First-principles data

r²SCAN+rVV10 predicts that Nb₂Mg₂O₇ (space group C2/m) has an atomic volume of 13.4 Å³/atom.
N12 predicts that the (11-20) surface of IrRh2Ni2Al5 (space group R3m) (6.2 Å film) (remark: doubtful: it includes the strain energy of another functional's geometry) has an E_surf of 2.00 J/m2.
DFT (PBEsol) predicts that a neutral In-on-Pd antisite (next to 4 In and 8 Pd) in Pd5AuIn2 (space group I4/mmm) (32-atom cell) (remark: doubtful) has a DOS near EF (about ±0.4 eV) of 0.315 states/eV per atom.
HSEsol gives La2HfRh4Ge3 (space group P-4m2) a DOS near EF (about ±0.4 eV) of 0.406 states/eV per atom.
PBEsol+DMFT gives S substituting for Se (S_Se) in MnCu₂AgSe₄ (space group I4̄2m) (dopant: S, 25%) a largest screened d-shell local moment in the paramagnetic phase of 2.608 μ_B and a largest instantaneous d-shell magnetic moment of 3.047 μ_B.
hybrid DFT (HSE06) predicts that PtGeTe (space group Pca2₁) has a calculated direct gap Eg,dir of 0.824 eV.
DFT (r2SCAN) predicts that MnPt5 (space group Cmmm) has a DOS near EF (about ±0.2 eV) of 0.782 states/eV per atom, a degree of spin polarisation around EF of 20.54 % and a highest spin moment of any atom of 4.032 μ_B.
HSE03 gives the (010) surface of Sr2ScNbO6 (space group P21/c) (11.4 Å film) an electron affinity (EA) of 2.38 eV.
SCAN+rVV10 gives TiTa₂C₂Si (space group I4mm) a DOS near EF (about ±0.4 eV) of 0.281 states/eV per atom.
HISS predicts that the (101̄0) facet of Al₄GaFe₇ (space group P3̄m1) (10.5 Å thick film) has a calculated bandgap of 0.00 eV.
DFT (r2SCAN) predicts that the (0 1 0) facet of CuAgO₂ (space group P2₁/c) (9.8 Å thick film) has an avg. NN distance rNN of 1.896 Å, a film thickness t from the outermost nuclear positions of 9.098 Å and a shortest nearest-neighbor distance of 1.747 Å.
rVV10 gives Sn substituting for Al (Sn_Al) in BiAlS₂ (space group C2/m) (1 in every 8 substituted) (remark: doubtful: it includes the strain energy of another functional's geometry) a substitution energy of 2.30 eV.